{"compound": "C₂H₆K₃O₈P", "space_group": "P-1, No. 2", "method": "r2SCAN+rVV10 shifted to the HSE06 gap", "589 nm refractive index along an indicatrix axis inclined at 4° to b": 1.49, "n at 589 nm along the indicatrix axis 39° from the crystallographic c axis": 1.52, "refractive index at 589 nm in a direction 50° from the a axis": 1.56}
{"compound": "C₄H₈N₂O₅", "space_group": "Pnma, No. 62", "method": "r2SCAN+rVV10 shifted to the HSE06 gap", "na(589 nm)": 1.74, "n (E ∥ b, λ = 589 nm)": 1.45, "nc(589 nm)": 1.73}
{"compound": "CaAgScSe₃", "space_group": "Cmcm, No. 63", "method": "r2SCAN shifted to the HSE06 gap", "na(589 nm)": 3.19, "n (E ∥ b, λ = 589 nm)": 3.11, "nc(589 nm)": 3.15}
{"compound": "Ce₂Ge₃O₉", "space_group": "P-1, No. 2", "method": "r2SCAN+U shifted to the HSE06 gap", "589 nm refractive index along an indicatrix axis inclined at 30° to b": 1.90, "refractive index at 589 nm in a direction 31° from the a axis": 1.93, "n at 589 nm along the indicatrix axis 18° from the crystallographic c axis": 1.94}
{"compound": "CoInTiTe3", "space_group": "P21/m", "method": "r2SCAN+rVV10 shifted to the HSE06 gap", "n at 589 nm along the indicatrix axis 13° from the crystallographic c axis": 3.54, "589 nm refractive index along an indicatrix axis inclined at 13° to b": 4.17, "n(589 nm) for E ⊥ bc": 4.13}
{"compound": "Sr₃AlO₄F", "space_group": "I4/mcm, No. 140", "method": "r2SCAN shifted to the HSE06 gap", "index of refraction at 589 nm for light polarized perpendicular to the c-axis": 1.78, "nc(589 nm)": 1.77}
{"compound": "Tl₂TiBr₂F₄", "space_group": "I4/mmm, No. 139", "method": "r2SCAN shifted to the HSE06 gap", "index of refraction at 589 nm for light polarized perpendicular to the c-axis": 2.01, "nc(589 nm)": 2.02}
{"compound": "RbBa₂Mn₂F₁₁", "space_group": "I4/mmm, No. 139", "method": "r2SCAN+U shifted to the HSE06 gap", "index of refraction at 589 nm for light polarized perpendicular to the c-axis": 1.53, "nc(589 nm)": 1.48}